Computed values

Formula	Space group	Functional	Calculated band-gap energy [eV]
CuGaCl4	I-4	HSEsol	4.00